DFT results

formula & method & theoretical E$_{g}$ (direct) [eV] \\
\hline
scheelite-type RbIO$_{4}$ & DFT-r2SCAN & 3.27 \\